Computed values

Within r2SCAN meta-GGA, the (110) surface of Mg3RhCu2 in P4/mmm (8.9 Å film) is found to have a computed energy band gap of 0.00 eV.
PtMoTi3(110) in Cmcm (8.5 Å slab) was studied in TM (remark: doubtful: it includes the strain energy of another functional's geometry), where its surface energy γ equals 2.77 J m⁻².
Within vdW-DF, Tl4ZrSe4 in C2/m is found to have a computed direct gap Eg,dir of 0.931 eV.
B1 InSe was studied in r2SCAN meta-GGA, where its DOS within ~0.4 eV of EF equals 0.421 states/eV per atom.
Within PET-OMAD-S (machine-learned potential), C14 Mg2Lu in P63/mmc is found to have a bulk modulus B of 47 GPa.
BiIn2Sr(100) in Pmmn (9.7 Å slab) was studied in DFT-LDA (remark: doubtful: it includes the strain energy of another functional's geometry), where its surface energy γ equals 0.53 J m⁻².
HgBa2Sb2 in Cmc21 was studied in DFT (PBEsol), where its ΔEf equals -0.87 eV/atom.
Ir substituting for Rh in TaRhCu4 in F-43m (1 in 4) was studied in DFT (PBEsol), where its DOS within ~0.4 eV of EF equals 0.407 states/eV per atom.